| crystal | case | functional | remark | 0/-1 CTL referenced to the VBM of amorphous Si3N4 [eV] |
|---|---|---|---|---|
| antimony substituting for a threefold-coordinated silicon atom bonded to three nitrogen atoms close to the interface of SiO2 on Si3N4 | 2.0 Å into the a-Si3N4 from interface 1 | DFT (r2SCAN) | one site in one model; one charge is only metastable; the glass itself may hold the carrier; the same calculation in HSE06 missed its lab check | 3.63 |